Computed values

Ir6WTa in P-6m2 was studied in r²SCAN, where its theoretical energy gap equals 0.00 eV.
Ga2Ir2Fe2AlZr in P-4m2 was studied in r²SCAN, where its mean density of states in a window of roughly ±0.2 eV centred on E_F equals 0.313 states/eV per atom.
TaSn2ScO6 in P4/mmm was studied in r²SCAN, where its average electron effective mass equals 0.26 m_e.
Within r2SCAN+rVV10, SnTe in Pnma (+0.5% uniaxial strain along [010]) is found to have a theoretical lowest direct bandgap of 0.758 eV. When unstrained SnTe (NaCl type, Fm-3m) is measured, the band gap is 0.18 eV (300 K).
Within HSE, ordered Sr0.5Ca0.5PbS2 in Imma is found to have an atomic volume of 26.1 Å³ per atom.
Ga3AuCa in I4mm was studied in LDA (remark: doubtful: it includes the strain energy of another functional's geometry), where its heat of formation equals -0.55 eV per atom.
InAl3As3Bi in Amm2 was studied in HSE, where its D_calc equals 4.974 g/cm³, its ⟨d_NN⟩ equals 2.509 Å, its a-axis length equals 4.197 Å, its lattice constant b equals 8.410 Å, its unit-cell parameter c equals 11.91 Å and its ⟨d_NN⟩ (Bi site, 4-fold coordination) equals 2.687 Å.
Within WC, Al5Pt in P-3m1 is found to have a mean density of states in a window of roughly ±0.2 eV centred on E_F of 0.390 states/eV per atom.
GaHg2CsTe4 in I222 was studied in TM, where its atomic volume equals 37.4 Å³ per atom.
CsIF6 in R-3m was studied in r²SCAN, where its median energy of optical transitions equals 8.685 eV.
Nb3MoAl2C2 in P3m1 was studied in GGA-PBEsol, where its compression modulus equals 187 GPa.
SrSbS4 in P-1 (+3% biaxial strain in the (001) plane) was studied in MACE-MPA-0 (machine-learned potential), where its strain energy per atom equals 3.190 meV/atom and its mean in-plane stress σ_∥ (positive = tensile) equals 0.608 GPa.